Calculated properties

The (010) surface of CuGaTeSe in Cc (ending in GaTeSe over Cu, from the bulk band edges) was studied in HSE06 hybrid DFT, where its electron affinity χ equals 3.99 eV.
The vacancy-Mg pair (VO–MgSi) in alpha-quartz SiO2 in P3221 was studied in HSE06 hybrid DFT, where its association energy for Mg_Si′ + V_O^•• → (Mg_Si–V_O)^• (positive = bound) equals 4.18 eV, its association energy for Mg_Si′ + V_O^× → (Mg_Si–V_O)′ (positive = bound) equals 2.82 eV and its association energy for Mg_Si′′ + V_O^× → (Mg_Si–V_O)′′ (positive = bound) equals 0.57 eV.
Within RPA+ on HSE06's orbitals, V_O migration in tetragonal SrTiO3 (q=+2) (remark: not checked against measurements) is found to have an E_mig for a single NN jump of 2.77 Å of 0.56 eV.
Within r2SCAN meta-GGA, CoSc7Cl12(31-42) surface in R-3 (outermost layer Sc, subsurface CoSc5Cl12) is found to have a surface energy σ of 0.50 J/m^2.